Computed values

TaF5 adsorbed on bare NiAl(110), coverage 1.08 per nm², intact by rev-vdW-DF2 → min. d(Ta–Ni), adsorbate Ta to surface Ni 2.50 Å